Calculated properties

1. SrY4Rh5 (P4/mmm): r²SCAN closest Y–Rh contact distance 2.85 angstrom, closest Sr–Rh contact distance 3.20 angstrom